LAK on r2SCAN geometries run on amorphous InGaZnO4 of low density (5.24 g/cm³), O atom (bonded to 1 In and 2 Zn; to 1 In, 1 Ga and 2 Zn without the defect; 3.46 Å from the defect) at an O vacancy holding one H (charge -1; as H on metal; the missing O was bonded to 1 In, 2 Ga and 1 Zn; nearest metals Zn at 1.6 Å, In at 2.0 Å, Ga at 2.3 Å, In at 3.2 Å and Ga at 3.4 Å) (remark: such values missed their lab check; a learned potential made the glass; it may ionize in a larger cell; metals trap two of the electrons, and in HSE06 such forms are almost never as stable as charge +1) finished: nuclear quadrupole coupling constant C_Q of ¹⁷O = 3.99 MHz